Simulation summary

Compound  Space group  Theory  Result
Ce3Pd3Bi4  I-43d  r2SCAN+rVV10  absolute value of the nuclear quadrupole coupling constant of bismuth 306 MHz; highest Bi NQR frequency 51.0 MHz
Pd2CuAu  P4/mmm  DFT (r2SCAN)  absolute value of the nuclear quadrupole coupling constant of copper 5.23 MHz; highest Cu NQR frequency 2.61 MHz
Th2In  I4/mcm  DFT (r2SCAN)  absolute value of the nuclear quadrupole coupling constant of indium 206 MHz; highest In NQR frequency 34.4 MHz
intermetallic Sc2MgIr  P4/mmm  DFT (r2SCAN)  absolute value of the nuclear quadrupole coupling constant of magnesium 3.77 MHz; highest Mg NQR frequency 1.13 MHz
ZnNiTiO4 (zinc nickel titanium oxide)  Imma  r2SCAN+U  absolute value of the nuclear quadrupole coupling constant of nickel 13.5 MHz; highest Ni NQR frequency 6.78 MHz; EFG tensor eigenvalue V_zz for Ti -4.54 ×10²¹ V/m²; asymmetry parameter of the electric field gradient at Ti 0.51; absolute value of the nuclear quadrupole coupling constant of titanium 27.1 MHz; highest Ti NQR frequency 5.66 MHz
Li2VO9S2  I4cm  r2SCAN+U  absolute value of the nuclear quadrupole coupling constant of vanadium 7.42 MHz; highest V NQR frequency 1.59 MHz; EFG tensor eigenvalue V_zz for S -3.07 ×10²¹ V/m²; asymmetry parameter of the electric field gradient at S 0.40; absolute value of the nuclear quadrupole coupling constant of sulfur 5.15 MHz; highest S NQR frequency 2.64 MHz
CaO2 (calcium oxide)  Cmcm  DFT (r2SCAN)  absolute value of the nuclear quadrupole coupling constant of oxygen 18.6 MHz; highest O NQR frequency 5.59 MHz
ScRuPdAl  Pmmm  DFT (r2SCAN)  absolute value of the nuclear quadrupole coupling constant of ruthenium 84.4 MHz; highest Ru NQR frequency 25.0 MHz; EFG tensor eigenvalue V_zz for Pd 6.62 ×10²¹ V/m²; asymmetry parameter of the electric field gradient at Pd 0.88; absolute value of the nuclear quadrupole coupling constant of palladium 106 MHz; highest Pd NQR frequency 28.5 MHz
SrCa2MgPd  P4/mmm  DFT (r2SCAN)  absolute value of the nuclear quadrupole coupling constant of calcium 3.85 MHz; highest Ca NQR frequency 0.823 MHz; EFG tensor eigenvalue V_zz for Mg -2.87 ×10²¹ V/m²; asymmetry parameter of the electric field gradient at Mg 0.00; absolute value of the nuclear quadrupole coupling constant of magnesium 13.8 MHz; highest Mg NQR frequency 4.15 MHz
NiGeP3  Cc  DFT (r2SCAN)  absolute value of the nuclear quadrupole coupling constant of germanium 32.1 MHz; highest Ge NQR frequency 5.33 MHz
C6H14ClGdN10O7  P-1  r2SCAN+rVV10  absolute value of the nuclear quadrupole coupling constant of chlorine 2.94 MHz; highest Cl NQR frequency 1.60 MHz
BZT (Ta2ZnBa3O9)  -  DFT (r2SCAN)  absolute value of the nuclear quadrupole coupling constant of tantalum 230 MHz; highest Ta NQR frequency 49.2 MHz
intermetallic HfNbSn4  I4/mcm  DFT (r2SCAN)  absolute value of the nuclear quadrupole coupling constant of niobium 26.5 MHz; highest Nb NQR frequency 4.42 MHz; EFG tensor eigenvalue V_zz for Sn -23.7 ×10²¹ V/m²; asymmetry parameter of the electric field gradient at Sn 0.25
AlCsPH  P6_3mc  DFT (r2SCAN)  absolute value of the nuclear quadrupole coupling constant of hydrogen 0.061 MHz; highest H NQR frequency 0.045 MHz
CaLaC4 (calcium lanthanum carbide)  C2/m  DFT (r2SCAN)  absolute value of the nuclear quadrupole coupling constant of lanthanum 65.0 MHz; highest La NQR frequency 13.9 MHz
intermetallic LaNbSn  P4/nmm  DFT (r2SCAN)  absolute value of the nuclear quadrupole coupling constant of niobium 9.95 MHz; highest Nb NQR frequency 1.66 MHz; EFG tensor eigenvalue V_zz for Sn -1.57 ×10²¹ V/m²; asymmetry parameter of the electric field gradient at Sn 0.00